According to DFT (r2SCAN), RuV8 (I4/mmm) has a cell length a of 8.951 Å, a c-axis length of 2.962 Å, a crystallographic density D_x of 7.117 g cm⁻³, an average nearest-neighbor distance of 2.568 Å and a min. internuclear distance of 2.562 Å.

According to DFT-LDA, a two-dimensional crystal of CdCl2-type cobalt(II) chloride (3-layer-thick film) has a cleaving energy of 0.13 J m-2.

At the DFT (r2SCAN) level, the CsSSe2V (010) surface (P-1) (film thickness 19.7 Å) shows a net magnetization of 0.27 Bohr magnetons per atom.

At the HISS level, the CoF6Rh (11-20) surface (R-3) (film thickness 5.0 Å) shows a highest spin moment of any atom of 3.193 Bohr magnetons.

At the DFT (PBEsol) level, Al2Cu3Ni3 (R3m) shows a D(E) averaged from about 0.4 eV below to about 0.4 eV above E_F of 0.534 states/eV per atom.

At the DFT (PBEsol) level, GeS3Sc4 (I4/mmm) shows a lowest ω_opt(Γ) (< 0 if imaginary) of 119.8 1/cm.

At the DFT (r2SCAN) level, AsK4PZn (R3m) shows a cell length a of 5.685 Å and a c-axis length of 26.48 Å.

At the r2SCAN+D3(BJ) level, the Ag2ScZn (110) surface (P4mm) (film thickness 4.7 Å) shows a calculated E_gap of 0.00 eV.

According to HISS, La2MgOY (P4/mmm) has a D(E) averaged from about 0.4 eV below to about 0.4 eV above E_F of 0.678 states/eV per atom.

At the DFT (r2SCAN) level, Bi4CaCs4Mg2Sr (I-42m) shows an effective mass of electrons of 0.14 m_0.

According to HISS, the (100) face of barium cobaltite (BaCoO3) (Cmcm) (film thickness 8.5 Å) (remark: doubtful) has a conduction band minimum below the vacuum level of 4.67 eV.

According to hybrid DFT (HSE06), the α-gallium(III) oxide (11-20) surface (R-3c) (film thickness 7.5 Å) has a conduction band minimum below the vacuum level of 4.82 eV. In the lab, Ga2O3 (C2/m) shows an electron affinity of 4 eV.

At the TPSS level, AlB2-type titanium diboride (P6/mmm) shows a D(E) averaged from about 0.4 eV below to about 0.4 eV above E_F of 0.136 states/eV per atom.

According to r2SCAN+SOC, Bi4RhZn (P4/mmm) (remark: doubtful) has a D(E) averaged from about 0.4 eV below to about 0.4 eV above E_F of 0.421 states/eV per atom.

At the DFT (PBEsol) level, a film, in (110) orientation, of MgPtZr2 (ca. 12 Å thick) shows a cell length a of 4.685 Å, a b of 7.161 Å, an average nearest-neighbor distance of 2.807 Å and a geometric thickness (center to center of the outermost atoms) of 9.591 Å.

According to DFT (r2SCAN), a substitutional Li impurity at the Cu site (next to 4 Al and 4 Cu) in D03 AlCu3 (x_Li = 4.17%) has a cell length a of 5.787 Å, a ⟨d⟩ from the doped site to its 8 NNs of 2.525 Å and a relative change in volume per atom of 0.276 %.